DFT results

When Ba substituting for Cs in Cs2MgSnTe4 (I-42m) (1 in 8) is calculated with r²SCAN, the substitution energy is -0.6 eV.
We ran HSE06 on InMg₉Sn₂ (P4/mmm, tetragonal) (remark: doubtful) and found that its D(E) averaged from about 0.4 eV below to about 0.4 eV above EF is 0.305 states/eV per atom.
We ran PET-MAD-S 1.6 (machine-learned potential) on V_As⁰ (site 2 of 2) in As₃Ga₆P₂Sb (Pmm2, orthorhombic) (24-atom simulation cell, with respect to the elemental phases) and found that its E_form is 3.4 eV.
We ran PBEsol+SOC on CoNi₂Pd(110) surface (P4/mmm, tetragonal) (9.1 Å thick film) and found that its magnetic moment per atom is 0.9 Bohr magnetons per atom.
When CuPS(010) surface (Pnma, orthorhombic) (7.1 Å thick film) is calculated with LDA (remark: doubtful: the gap is so narrow that the bands may be crossed or inverted), the calculated smallest direct gap is 0.071 eV.
We ran PBEsol+SOC on Fe_Al (11-fold site) in delta-Al₃Ni₂ (P3̄m1, trigonal) (site fraction 1/18) and found that its D(E) averaged from about 0.4 eV below to about 0.4 eV above EF is 0.378 states/eV per atom, its total spin magnetic moment of the cell is 3.27 Bohr magnetons, its max. atomic spin moment ms is 2.773 Bohr magnetons and its maximum absolute local orbital moment is 0.098 Bohr magnetons.
When CuGaMn(112̄0) surface (P6̄m2, hexagonal) (10.2 Å thick film) is calculated with PBEsol, the mean nearest-neighbour (NN) spacing is 2.463 Å, the slab thickness between the outermost nuclei is 8.498 Å and the minimum nearest-neighbour distance is 2.335 Å.
When the (101) surface of LaTa2Fe3 (P4/mmm) (11.6 Å film) is calculated with PBEsol, the calculated VBM–CBM gap is 0.0 eV.